rev-vdW-DF2 predicts that AlH2(Me-amd) adsorbed on Al-terminated θ-CuAl2(001) (Me-amd: N,N'-dimethylacetamidinate) has a closest Al(ads)–Cu(surf) contact of 2.53 Å, a nearest-neighbour distance from adsorbate Al to surface Al of 2.78 Å, a closest N(ads)–Al(surf) contact of 1.92 Å, a closest C(ads)–Al(surf) contact of 2.18 Å, a closest H(ads)–Al(surf) contact of 1.82 Å and a d_max(Al-N) within the adsorbate of 2.00 Å.
rev-vdW-DF2 predicts that AlHI adsorbed on Cu(111) (remark: an adsorbate has partly split) has a closest Al(ads)–Cu(surf) contact of 2.42 Å, a closest I(ads)–Cu(surf) contact of 2.74 Å, an Al–H bond distance in the adsorbate of 1.59 Å and an Al–I bond distance in the adsorbate of 3.17 Å.